{"formula": "Mo at the (11-21)[1-100] symmetric tilt grain boundary in hcp Ru", "case": "one solute atom per 0.84 nm²", "xc": "RPBE", "remark": "the same calculation in r2SCAN missed its lab check", "energy change on moving the solute from a substitutional site in bulk Ru to the most stable segregation site [eV]": -0.16}